{"formula": "Al2O3", "sg": "R3m, #160", "case": "in the Ga2O3 lattice", "xc": "LDA", "calculated minimum vertical band gap [eV]": 3.140, "experimental value": "unstrained Al2O3 (α (sapphire), R-3c): band gap 8.8 eV"}
{"formula": "2H-MoTe2", "sg": "P63/mmc, #194", "case": "under +2.4% shear between [11-20] and [0001]", "xc": "vdW-DF-cx", "strain energy per atom [meV per atom]": 1.055, "shear stress τ [GPa]": 0.579}